Calculated properties

Sb4Te3 in R-3m, (11-20) face, thickness t = 10.8 Å
functional: r²SCAN
calculated E_g: 0.00 eV

ScInZnSe3 in Cmcm, (110) surface, 7.5 Å film
functional: HISS
ionization energy: 6.00 eV

PbAlO3 in Pm-3m
functional: MACE-MPA-0 (machine-learned potential)
incompressibility: 134 GPa

Mo2CuAl9 in P312, neutral Cu on the Mo site (next to 9 Al and 3 Cu), supercell size: 36 atoms
functional: GGA-PBEsol
density of states within about 0.4 eV of the Fermi energy: 0.345 states/eV per atom

ZrRuSb in F-43m, (110) face, thickness t = 11.1 Å
functional: DFT-LDA
WF: 4.18 eV

wurtzite GaAs in P63mc, B substituting for Ga, 1 in 18
functional: DD-PBE0
calculated maximum bandgap in the neighbourhood of the Fermi energy: 1.058 eV
calculated energy gap between occupied and unoccupied states: 1.058 eV
experiment: GaAs (phase not stated): band gap 1.5 eV (p-type, from I-V curves on (110) surface, scanning tunneling spectroscopy)

BaHfAs2O8 in P-3
functional: SG4
calculated maximum bandgap in the neighbourhood of the Fermi energy: 3.969 eV
calculated energy gap between occupied and unoccupied states: 3.969 eV

rhombohedral lanthanum aluminum oxide in R-3c, Na replacing Al, 1-in-8 replacement
functional: HSE
calculated maximum bandgap in the neighbourhood of the Fermi energy: 5.220 eV
calculated energy gap between occupied and unoccupied states: 0.000 eV
net spin magnetic moment per cell: 2 Bohr magnetons
maximum spin magnetic moment on a single atom: 0.151 Bohr magnetons
experiment: undoped LaAlO3 (perovskite, R-3c): band gap 5.6 eV

AlSCl in P2_1/m, Hg replacing Al, 1-in-8 replacement
functional: PBEsol+SOC
net spin magnetic moment per cell: 0.975 Bohr magnetons
maximum spin magnetic moment on a single atom: 0.354 Bohr magnetons
maximum absolute site-resolved orbital moment m_orb: 0.013 Bohr magnetons

stannite CCdTS, Ga replacing Sn, 1-in-4 replacement
functional: r²SCAN
lattice constant a: 5.542 Å
unit cell dimension c: 10.87 Å
mean dopant-site bond length (CN = 4): 2.298 Å
change in average atomic volume: -1.649 %

SrCuAs in P6_3/mmc, (11-20) face, thickness t = 8.4 Å
functional: r2SCAN+SOC
electron affinity (EA): 2.67 eV

TeSe2 in C2, neutral missing Te atom, tellurium-rich, 24 atoms/cell
functional: r2SCAN+D3(BJ)-ATM
energy of formation: 1.45 eV